Computed values

| Compound | Symmetry | Case | Method | Energy of substitution [eV] |
|---|---|---|---|---|
| demicheleite-(I) (BiSI) | Pnma, #62 | Te substituting for I, substitution level 1/8 | MACE-MPA-0+D3(BJ) (machine-learned potential) | 1.5 |
| Ti3V2Si3 | P63/mcm | Mn substituting for V, 1 in 8 | DFT-LDA | 0.2 |
| MgCuAl2 | Cmcm, #63 | Co substituting for Cu, substitution level 1/8 | MACE-MPA-0 (machine-learned potential) | -0.6 |
| CoAl | P4/mmm, #123 | Zn substituting for Al, -0.5% (001) epitaxial strain, dopant fraction 1/16 | DFT (PBE) | 1.1 |